Computed values

r²SCAN run on non-crystalline InGaZnO4 formed by cooling at 3 kelvin per picosecond, Ga atom (bonded to 4 O; 3.60 Å from the defect) at interstitial H (charge -1; as a hydroxyl; nearest metals Ga at 2.3 Å, Zn at 2.5 Å, Zn at 2.6 Å, In at 3.0 Å and Zn at 3.1 Å) (remark: such values missed their lab check; a learned potential made the glass; it may ionize in a larger cell; metals trap two of the electrons, and in HSE06 such forms are almost never as stable as charge +1) finished: ⁷¹Ga quadrupole coupling constant (C_Q) = 20.3 MHz, quadrupolar asymmetry parameter ηQ = 0.17